DFT results

Pu₂PaO₈ [No. 1]; r²SCAN; energy of formation -3.07 eV per atom
NpBa₂CsO₅ [No. 71]; r2SCAN+U; energy of formation -2.97 eV per atom
Rh₅TiSc₂Si₂ [No. 127]; r²SCAN; energy of formation -1.02 eV per atom
Co₂YGeSi [No. 107]; r²SCAN; energy of formation -0.66 eV per atom
Sn₃AuSr [No. 107]; r²SCAN; energy of formation -0.44 eV per atom
PuRu2Sn [Fm-3m]; r²SCAN; energy of formation -0.29 eV per atom
C10H24AlN3 [P-1]; r2SCAN+rVV10; energy of formation -0.12 eV per atom
C₁₀H₈F₃LiN₄O [No. 2]; r2SCAN+rVV10; energy of formation -0.39 eV per atom
GaAuCuPd [No. 47]; r²SCAN; energy of formation -0.29 eV per atom
Cs2NaRhH6 [P-3m1]; r²SCAN; energy of formation -0.41 eV per atom
ZnRuFeMo [No. 216]; r²SCAN; energy of formation 0.05 eV per atom
IrPTe [P21/c]; r²SCAN; energy of formation -0.59 eV per atom